Calculated properties

compound; symmetry; system; functional; remark; result
amorphous HfOF2; -; reaction Hf(NMe2)* + F* + Ga(NMe2)3(g) → Hf(NMe2)2* + GaF(NMe2)2(g) at a top Hf atom (originally bonded to 6 F), cell area 1.39 nm²; ωB97M-V//r²SCAN+rVV10; "not checked against measurements; one site of one small amorphous model"; reaction energy of the ligand's uptake -0.20 eV
GaN(0001) at an Cl coverage of 3/4 relative to the outermost Ga atoms; -; recoil ejection of Ga from the surface, Ga pushed directly away from the surface along its normal, 3 Ga-N and 2 Ga-Cl bonds holding it, 2.12 Å beneath the uppermost atom, 1.05 nm² cell at 0 K; r²SCAN+rVV10 on r²SCAN geometries; not checked against measurements; frozen-atom removal energy (to take neutral Ga far away with every atom frozen) 10.37 eV
scandium trialuminide (Al3Sc); Pm-3m; L12 structure, confined uniaxial strain perpendicular to (111), laterally clamped cell; DFT-r2SCAN; not checked against measurements; "ideal strength in uniaxial strain (first peak of the true stress) 16.1 GPa; engineering tensile strain at the peak stress 18 %; ratio of the ideal strength to the longitudinal modulus 0.077"
OH-terminated amorphous InGaZnO4 (6.9 OH nm⁻²); -; "band of the O-H stretch of OH bonded to Ga (the higher in wavenumber of 2 such; one mode per cell) at the reacting site after the step O-GaMe2* + H2O → O-GaMe(OH)* + CH4 (earlier: GaMe3 binds at O-H and loses Me as CH4), simulation cell of 1.2 nm²"; r²SCAN+rVV10; "such values missed their lab check in r2SCAN+rVV10; one small patch, and a learned potential made the glass; the product may have lower forms"; "harmonic wavenumber 3800 cm-1; anharmonic wavenumber (Morse estimate) 3614 cm-1; harmonic wavenumber with D in place of H 2766 cm-1"